Within r2SCAN+rVV10, the band of the C-H stretch of CH bonded to two C and three W (one mode per cell) at the reacting site after the step RuCp2 → Ru(C5H5)* + C5H5* on W(110) (clean) (supercell cross-section 1.1 nm²) (remark: the product may have lower forms) is found to have a mean length of the bonds involved in the stretch of 1.109 Å and a Cartesian interatomic force constant along the bond of 26.8 eV/Å².
Within r2SCAN+rVV10, a wurtzite Al0.67Sc0.33N(0001) capacitor with short-circuited W(110) electrodes (8 cation planes thick, ordered alloy with zigzag chains of the rarer cation, bcc W strained to fit the film, abrupt single-domain model, with 1/3 N removed for each outermost cation at its top interface, polarized toward the top interface, at the interface that the polarization points toward) (remark: not checked against measurements) is found to have a number of contacts per unit area between film Al and electrode W atoms of 21.7 per nm², a smallest interatomic separation between film-side Al and electrode-side W of 2.63 Å, an average Al(film)–W(electrode) bond length of 2.94 Å, a number of contacts per unit area between film Sc and electrode W atoms of 18.1 per nm², a smallest interatomic separation between film-side Sc and electrode-side W of 2.66 Å and an average Sc(film)–W(electrode) bond length of 3.46 Å.
Within r2SCAN+rVV10, the reaction Sn(SCH3)2* + 2 F* → Sn vacancy + SnF2(SCH3)2(g) at a top Sn atom (originally bonded to 5 O and 1 F) on fluorinated (110) surface of rutile SnO2 bearing 9.3 F atoms per nm² (1.29 nm^2 surface supercell) (remark: not checked against measurements; a state may be metastable; sensitive to the slab's thickness) is found to have an etch product desorption energy of 3.38 eV.
Within DD-RSH-CAM, a Ta(i) center in bixbyite lanthanum oxide (remark: a lower state may be missing; spin-orbit coupling matters here, and is left out; less sure for a partly filled d or f shell; r2SCAN misplaces the host's 4f levels; an unsure finite-size correction; a charge may not be stable; the host's gap may be too wide; this method missed its lab check) is found to have a transition level ε(+5/+4) measured from the VBM of 4.23 eV and a transition level ε(+5/+4) measured down from the CBM of 1.98 eV.
The (C(O) + La(Zr)) complex in m-zirconia (ground-state structure at each charge state q) was studied in DD-r2SCAN (remark: not checked against measurements), where its lowest eigenvalue of the elastic dipole tensor in charge state +3, with the Fermi level at the VBM (positive for lattice expansion) equals 2.1 eV, its middle of the three eigenvalues of the elastic dipole P, charge state q = +3, Fermi level pinned at the VBM, P > 0 for expansion equals 24.8 eV and its largest principal value of the elastic dipole tensor in charge state +3 with the Fermi level at the VBM (positive for lattice expansion) equals 28.2 eV.
Within r2SCAN ΔSCF, the (Cl(O) + F(O)) complex in alpha-alumina (charge -2, atom: F with 3 Al at 1.78 to 2.25 Å and 2 O at 2.09 to 2.17 Å, part of the defect) (remark: such values missed their lab check, which had only other elements) is found to have a F 1s BE shift referenced to the fluorine-on-oxygen defect with charge +1 of -4.13 eV, a F 1s initial-state CLS vs. F_O (q = +1) of -4.13 eV and a core-hole screening contribution to the F 1s binding-energy shift with respect to substitutional F_O with charge +1 of 0.00 eV.
The (Ca(Ga) + V(O)) complex in beta-gallium oxide (ground-state structure at each charge state q) was studied in DD-r2SCAN (remark: the supercell may bias an open shell's anisotropy; not checked against measurements), where its ∂E^f/∂ε_biax, (001) plane, tensile ε > 0, q = +2, EF = VBM equals -64 meV/% and its strain coefficient of the formation energy for uniaxial stress along [100], tension positive, charge state q = +2, EF = VBM equals 36 meV/%.
Within r2SCAN with semicore states, an O atom (bonded to 3 Ga at 1.83 to 1.88 Å) in amorphous gallium-zinc oxide (5:1 Ga:Zn) (undefected host, quenched structure no. 7) (remark: such values missed their lab check; a learned potential made the glass) is found to have a C_Q(¹⁷O) of 5.82 MHz.
Within r2SCAN+rVV10, yttrium and molybdenum co-doped tetragonal-phase HfO2 (P42/nmc), at 12.5% and 6.25% of cation sites, respectively (stress-free, Hf26Y4Mo2O64 SQS supercell, one configuration) (remark: the tetragonal cell is distorted, and is tetragonal only on average) is found to have an O effective coordination number of 3.2 and a mean interatomic distance from O to its bonded neighbors of 2.119 Å.
an isolated Mg adatom on Ni(100) was studied in RPBE (remark: the same calculation in r2SCAN+rVV10 missed its lab check on metal adatoms), where its adsorption energy relative to the free atom (negative = bound) equals -1.946 eV.
the gas-phase protolysis Cu(P(CH3)3)Cp + HI → Cu(P(CH3)3)I + CpH was studied in PBE0-D3(BJ)//ωB97X-D3(BJ) (remark: the same calculation in ωB97M-V missed its lab check on activation energies), where its activation enthalpy at 298 K relative to the separated reactants on the singlet surface equals -10.7 kJ mol⁻¹.
Within r2SCAN+rVV10, a shorted capacitor of tetragonal (P4mm) PbZr0.5Ti0.5O3 (001) between Co-ended CoAl(001) electrodes (17 cation planes thick, ending in PbO, ordered alloy, CsCl-type CoAl strained to fit the film, abrupt single-domain model, at the interface that the polarization points toward) (remark: not checked against measurements) is found to have a distance along the interface normal from the film's last cations to the 1st electrode layer of 2.18 Å, a first-layer buckling of the electrode of 0.36 Å, an areal Bader charge density of the nearer half of the electrode of 0.01 e/nm², a mean Bader charge q_Bader of the film's outermost O of -1.22 e and a greatest out-of-plane protrusion of the film's O atoms past its interfacial cation layer of 0.02 Å.